{"compound": "YTiO3F", "space_group": "C2/m", "system": "at 300 K", "method": "DFT-r2SCAN", "frequency below which heat is carried in 100 nm grains (50%) [cm-1]": 84, "frequency below which heat is carried in 100 nm grains (90%) [cm-1]": 375}
{"compound": "K2PdH4", "space_group": "I4/mmm", "system": "T/K = 300", "method": "DFT-r2SCAN", "frequency below which heat is carried in 100 nm grains (50%) [cm-1]": 58, "frequency below which heat is carried in 100 nm grains (90%) [cm-1]": 110}
{"compound": "Rb2HgO2", "space_group": "I4/mmm", "system": "T/K = 300", "method": "DFT-r2SCAN", "frequency below which heat is carried in 100 nm grains (50%) [cm-1]": 43, "frequency below which heat is carried in 100 nm grains (90%) [cm-1]": 103}
{"compound": "Mn(SeO3)2", "space_group": "P21/c", "system": "at 300 K", "method": "r2SCAN+U", "frequency below which heat is carried in 100 nm grains (50%) [cm-1]": 74, "frequency below which heat is carried in 100 nm grains (90%) [cm-1]": 212}
{"compound": "WMoF6", "space_group": "R-3", "system": "at 600 K", "method": "r2SCAN+U", "frequency below which heat is carried in 100 nm grains (50%) [cm-1]": 57, "frequency below which heat is carried in 100 nm grains (90%) [cm-1]": 155}
{"compound": "Na3B3O5(OH)2", "space_group": "Pnma", "system": "T/K = 300", "method": "DFT-r2SCAN", "frequency below which heat is carried in 100 nm grains (50%) [cm-1]": 67, "frequency below which heat is carried in 100 nm grains (90%) [cm-1]": 161}
{"compound": "Ba2YFeO6", "space_group": "Fm-3m", "system": "T/K = 300", "method": "r2SCAN+U", "frequency below which heat is carried in 100 nm grains (50%) [cm-1]": 115, "frequency below which heat is carried in 100 nm grains (90%) [cm-1]": 254}
{"compound": "Ba2MgSeO6", "space_group": "Fm-3m", "system": "T/K = 300", "method": "DFT-r2SCAN", "frequency below which heat is carried in 100 nm grains (50%) [cm-1]": 85, "frequency below which heat is carried in 100 nm grains (90%) [cm-1]": 218}
{"compound": "Aurivillius-phase CaBi2Ta2O9", "space_group": "Cmc2_1", "system": "T/K = 300", "method": "DFT-r2SCAN", "frequency below which heat is carried in 100 nm grains (50%) [cm-1]": 111, "frequency below which heat is carried in 100 nm grains (90%) [cm-1]": 440}
{"compound": "RbLaSeS", "space_group": "R3m", "system": "T/K = 600", "method": "r2SCAN+rVV10", "frequency below which heat is carried in 100 nm grains (50%) [cm-1]": 55, "frequency below which heat is carried in 100 nm grains (90%) [cm-1]": 101}
{"compound": "AcHICl", "space_group": "R3m", "system": "T/K = 300", "method": "r2SCAN+rVV10", "frequency below which heat is carried in 100 nm grains (50%) [cm-1]": 46, "frequency below which heat is carried in 100 nm grains (90%) [cm-1]": 94}
{"compound": "Gd2GeB2O8", "space_group": "Pbcn", "system": "T/K = 300", "method": "DFT-r2SCAN", "frequency below which heat is carried in 100 nm grains (50%) [cm-1]": 75, "frequency below which heat is carried in 100 nm grains (90%) [cm-1]": 346}
{"compound": "TlAgThSe3", "space_group": "Cmcm", "system": "T/K = 300", "method": "r2SCAN+rVV10", "frequency below which heat is carried in 100 nm grains (50%) [cm-1]": 57, "frequency below which heat is carried in 100 nm grains (90%) [cm-1]": 143}
{"compound": "Na2Ni(SeO4)2·2H2O", "space_group": "P-1", "system": "at 300 K", "method": "r2SCAN+U", "frequency below which heat is carried in 100 nm grains (50%) [cm-1]": 62, "frequency below which heat is carried in 100 nm grains (90%) [cm-1]": 166}
{"compound": "Ba2V(BO3)2", "space_group": "C2/m", "system": "T/K = 300", "method": "r2SCAN+U", "frequency below which heat is carried in 100 nm grains (50%) [cm-1]": 75, "frequency below which heat is carried in 100 nm grains (90%) [cm-1]": 238}
{"compound": "Ag3VSeS3", "space_group": "R3m", "system": "T/K = 300", "method": "r2SCAN+rVV10", "frequency below which heat is carried in 100 nm grains (50%) [cm-1]": 23, "frequency below which heat is carried in 100 nm grains (90%) [cm-1]": 53}
{"compound": "PdSe", "space_group": "P4_2/m", "system": "T/K = 300", "method": "DFT-r2SCAN", "frequency below which heat is carried in 100 nm grains (50%) [cm-1]": 52, "frequency below which heat is carried in 100 nm grains (90%) [cm-1]": 129}
{"compound": "Ga2O3", "space_group": "Pbcn", "system": "T/K = 300", "method": "DFT-r2SCAN", "frequency below which heat is carried in 100 nm grains (50%) [cm-1]": 111, "frequency below which heat is carried in 100 nm grains (90%) [cm-1]": 278}
{"compound": "Y3MnGaS7", "space_group": "P63", "system": "at 600 K", "method": "DFT-r2SCAN", "frequency below which heat is carried in 100 nm grains (50%) [cm-1]": 45, "frequency below which heat is carried in 100 nm grains (90%) [cm-1]": 120}
{"compound": "LaGa3(BO3)4", "space_group": "R32", "system": "T/K = 300", "method": "DFT-r2SCAN", "frequency below which heat is carried in 100 nm grains (50%) [cm-1]": 94, "frequency below which heat is carried in 100 nm grains (90%) [cm-1]": 221}
{"compound": "Mn2Si(P2O7)2", "space_group": "C2/c", "system": "T/K = 300", "method": "r2SCAN+U", "frequency below which heat is carried in 100 nm grains (50%) [cm-1]": 77, "frequency below which heat is carried in 100 nm grains (90%) [cm-1]": 419}
{"compound": "FeAlF6", "space_group": "R-3", "system": "T/K = 300", "method": "r2SCAN+U", "frequency below which heat is carried in 100 nm grains (50%) [cm-1]": 106, "frequency below which heat is carried in 100 nm grains (90%) [cm-1]": 303}
{"compound": "ordered Sr0.5Ca1.5Ge", "space_group": "Pmc2_1", "system": "T/K = 300", "method": "DFT-r2SCAN", "frequency below which heat is carried in 100 nm grains (50%) [cm-1]": 52, "frequency below which heat is carried in 100 nm grains (90%) [cm-1]": 133}
{"compound": "LaCuMgS3", "space_group": "P2_1/m", "system": "T/K = 300", "method": "DFT-r2SCAN", "frequency below which heat is carried in 100 nm grains (50%) [cm-1]": 56, "frequency below which heat is carried in 100 nm grains (90%) [cm-1]": 172}